First-principles data

Formula & Symmetry & Method & Mean Bader charge (Ta) [e] & Mean Bader charge (V) [e] & Mean Bader charge (Mo) [e] \\
\hline
Mo$_{6}$TaV & P4/mmm & DFT-r2SCAN & 0.59 & 0.73 & -0.22 \\